Simulation summary

HISS+SOC run on SrLaAgSe3 (P21/m), (100) surface, 7.6 Å film (remark: doubtful: it includes the strain energy of another functional's geometry) finished: surface energy = 0.73 J/m²
DFT (PBEsol) run on BaEu2NiO5 (Immm), (100) surface plane, 3.8 Å film finished: surface energy = 0.92 J/m²
DFT (PBEsol) run on Pb4SnSSe4 (R3m), (11-20) surface, 4.3 Å film finished: surface energy = 0.26 J/m²
DFT (PBEsol) run on Ir5Pt (P4/mmm), (110) surface plane, 3.8 Å film finished: surface energy = 3.08 J/m²
r2SCAN+SOC run on BaSr8Ca4 (I4/m), (100) surface plane, 22.1 Å film (remark: doubtful: it includes the strain energy of another functional's geometry) finished: surface energy = 0.45 J/m²
DFT (PBEsol) run on Sc4Ag2ZnGa (R-3m), (11-20) surface plane, 7.1 Å film finished: surface energy = 1.36 J/m²
DFT (PBEsol) run on RhPd8 (I4/mmm), (110) surface, 5.8 Å film finished: surface energy = 1.90 J/m²
SCAN+rVV10 run on UCoP2 (P4/nmm), (100) surface plane, 7.3 Å film (remark: doubtful: it includes the strain energy of another functional's geometry) finished: surface energy = 1.86 J/m²
PET-OMat-S (machine-learned potential) run on NbAsO5 (P4/n), (100) surface, 9.9 Å film finished: surface energy = 0.97 J/m²
hybrid DFT (HSE06) run on HfZrBi (Pnma), (010) surface plane, 7.8 Å film (remark: doubtful: it includes the strain energy of another functional's geometry) finished: surface energy = 1.57 J/m²
DFT (PBEsol) run on La4AgIn (P4/mmm), (110) surface, 5.5 Å film finished: surface energy = 0.78 J/m²
MS0 run on Sc2NiIn (P4/mmm), (110) surface plane, 11.2 Å film (remark: doubtful: it includes the strain energy of another functional's geometry) finished: surface energy = 1.25 J/m²